Computed values

mBJ gives ScIn₄Al₃N₈ [Pm] (on the lattice of ScGa4Al3N8) a reciprocal of the direction-averaged inverse hole effective mass of 0.939 m₀.

GGA-PBE predicts that Y₂Si₂O₇ [P2₁/m] (-1% uniaxial strain along [100]) (remark: doubtful) has a reciprocal of the direction-averaged inverse hole effective mass of 4.362 m₀.

GGA-PBE predicts that MgV₂O₆ [C2/m] (+1.6% uniaxial strain along [100]) has a reciprocal of the direction-averaged inverse hole effective mass of 3.275 m₀.

GFN1-xTB (tight binding) gives AlB₅N₆ [R32] (+1.6% uniaxial strain along [11-20]) (remark: doubtful: it relaxed to a cell whose proportions differ from the given one's by over 8%) a reciprocal of the direction-averaged inverse hole effective mass of 2.322 m₀, an E(ε) − E(0) of 2.114 meV per atom and a longitudinal stress in uniaxial tension (+) or compression (−) of 12.24 GPa.

GGA-PBE gives Rb2FCl [P4/mmm] (remark: doubtful) a reciprocal of the direction-averaged inverse hole effective mass of 4.384 m₀.

RPBE+U predicts that LaGd₃O₆ [P3m1] has a reciprocal of the direction-averaged inverse hole effective mass of 1.152 m₀ and a maximum atom-resolved spin moment of 6.835 μB.

r²SCAN predicts that Ag₂SO₄ [Fddd] (on the lattice of Na2SO4) (remark: doubtful) has a reciprocal of the direction-averaged inverse hole effective mass of 2.140 m₀.

LDA gives InY₂AlN₄ [P3m1] (-1% biaxial strain in the (0001) plane) a reciprocal of the direction-averaged inverse hole effective mass of 0.459 m₀.

GLLB-SC gives ordered W₀.₂₅Mo₀.₇₅Se₂ [Pmm2] (+1.5% biaxial strain in the (010) plane, other dimensions held) a reciprocal of the direction-averaged inverse hole effective mass of 0.937 m₀.

GGA-PBE gives ScGa₂AlO₆ [Cm] (at 2.5 GPa) (remark: doubtful) a reciprocal of the direction-averaged inverse hole effective mass of 2.488 m₀.

SCAN predicts that GeS₂ [Ibam] has a reciprocal of the direction-averaged inverse hole effective mass of 1.850 m₀.

PBE+D4 gives cubic perovskite LaAlO₃ (+2% biaxial strain in the (111) plane) (remark: doubtful) a reciprocal of the direction-averaged inverse hole effective mass of 0.932 m₀.

r2SCAN+rVV10 predicts that ZrSiO₄ [P4̄2₁m] (at 2.5 GPa) has a reciprocal of the direction-averaged inverse hole effective mass of 2.164 m₀.

GGA-PBEsol gives Sc₃GaO₆ [R3] (+3% biaxial strain in the (11-20) plane, other dimensions held) (remark: doubtful) a reciprocal of the direction-averaged inverse hole effective mass of 1.354 m₀.

r²SCAN predicts that TiWO₅ [Pm] (+2% biaxial strain in the (001) plane) has a reciprocal of the direction-averaged inverse hole effective mass of 2.073 m₀, an E(ε) − E(0) of 13.63 meV per atom and an average in-plane stress (σ_xx + σ_yy)/2 (tensile > 0) of 9.325 GPa.

GGA-PBEsol gives ordered Sn₀.₂Si₀.₈C [Cm] (+1% uniaxial strain along [010]) a reciprocal of the direction-averaged inverse hole effective mass of 0.642 m₀, an E(ε) − E(0) of 1.314 meV per atom and a longitudinal stress in uniaxial tension (+) or compression (−) of 3.768 GPa.